First-principles data

crystal	method	work of separation [J/m²]	shortest distance across [Å]	interface dipole [eV]
P6₃mc CdSe(0001)B/F4̄3m GaSb(111)A junction	r2SCAN+rVV10	1.23	2.52	-0.12